Computed values

* IrSiTe [P21/c], at 600 K: r2SCAN meta-GGA median mean free path (MFP) of heat-conducting phonons 76 nm, median phonon group velocity (heat-carrying modes) 2.6 km/s, median relaxation time of heat-carrying phonons 28 ps
* CrP₂O₈ [C2/c, #15], at 600 kelvin: r2SCAN meta-GGA median mean free path (MFP) of heat-conducting phonons 6.7 nm, median phonon group velocity (heat-carrying modes) 3.2 km/s, median relaxation time of heat-carrying phonons 1.9 ps
* MgCo₃MnO₈ [C2, #5], at 600 kelvin: r2SCAN+U median mean free path (MFP) of heat-conducting phonons 14 nm, median phonon group velocity (heat-carrying modes) 4.8 km/s, median relaxation time of heat-carrying phonons 3.2 ps
* Cs2SnAs2O6 [P-3m1], at 600 K: r2SCAN meta-GGA median mean free path (MFP) of heat-conducting phonons 3.5 nm, median phonon group velocity (heat-carrying modes) 2.2 km/s, median relaxation time of heat-carrying phonons 1.3 ps
* La₂PN [P2/c, #13], at 300 kelvin: r2SCAN meta-GGA median mean free path (MFP) of heat-conducting phonons 42 nm, median phonon group velocity (heat-carrying modes) 2.2 km/s, median relaxation time of heat-carrying phonons 19 ps
* AgCoInF₆ [P3̄1c, #163], at 300 kelvin: r2SCAN+U median mean free path (MFP) of heat-conducting phonons 6.7 nm, median phonon group velocity (heat-carrying modes) 1.5 km/s, median relaxation time of heat-carrying phonons 3.9 ps
* Mg₂CdO₃ [P3̄m1, #164], at 300 kelvin: r2SCAN meta-GGA median mean free path (MFP) of heat-conducting phonons 15 nm, median phonon group velocity (heat-carrying modes) 3.6 km/s, median relaxation time of heat-carrying phonons 5.9 ps
* La₂Ti₂O₇ (lanthanum dititanate) [C2/m, #12], at 300 kelvin: r2SCAN meta-GGA median mean free path (MFP) of heat-conducting phonons 12 nm, median phonon group velocity (heat-carrying modes) 2.7 km/s, median relaxation time of heat-carrying phonons 4.6 ps
* CsDyCdSe₃ [Cmcm, #63], at 600 kelvin: r2SCAN+rVV10 median mean free path (MFP) of heat-conducting phonons 6.2 nm, median phonon group velocity (heat-carrying modes) 1.5 km/s, median relaxation time of heat-carrying phonons 4.4 ps
* Sr₂GdO₄ [Pbam, #55], at 300 kelvin: r2SCAN meta-GGA median mean free path (MFP) of heat-conducting phonons 24 nm, median phonon group velocity (heat-carrying modes) 2.5 km/s, median relaxation time of heat-carrying phonons 8.8 ps
* bridgmanite (MgSiO3) [Pnma], at 300 K: r2SCAN meta-GGA median mean free path (MFP) of heat-conducting phonons 52 nm, median phonon group velocity (heat-carrying modes) 5.8 km/s, median relaxation time of heat-carrying phonons 6.6 ps
* Zn₂Ge₃O₈ [C2/m, #12], at 600 kelvin: r2SCAN meta-GGA median mean free path (MFP) of heat-conducting phonons 27 nm, median phonon group velocity (heat-carrying modes) 4.0 km/s, median relaxation time of heat-carrying phonons 5.5 ps